DFT results

1. Ru GB (20-21) with interstitial impurities (S at site 1, O at site 3): r2SCAN excess volume ΔV/A 0.841 Å, specific grain boundary resistance 0.897 fΩ m²
2. aluminum replacing silicon at site 1 (surrounded by 2 Ge and 2 Si) in atomic layer 3 of sample 3 of an amorphous Ti0.50(Si,Ge)0.50 contact on Si0.5Ge0.5: r²SCAN (our DFT code, on VASP's structure) segregation energy ΔE_seg vs. bulk -0.44 eV, electron SBH shift 0.271 eV
3. atomic oxygen on the Pt monolayer supported on Ag/Au(111): HSE06 (our DFT code, free layers: 3, k points: 12, layers: 6) O chemisorption energy at 1/4 ML -1.55 eV, incremental adsorption energy of O from 1/4 to 1/2 ML coverage -0.73 eV, Φ(1/4 ML) − Φ(clean) -0.17 eV
4. Ru(11-21) GB with C_i at site 1: r²SCAN (our DFT code, on a learned potential's structure, cutoff ev: 520, lead ang: 32, mesh ang: 28, transmission mesh ang: 130) specific grain boundary resistance 0.646 fΩ m²